Computed values

[DFT (PBE)] PbHfNP, free-standing 2D crystal, under an in-plane biaxial strain of +3% (remark: doubtful): E_vac − EF = 4.43 eV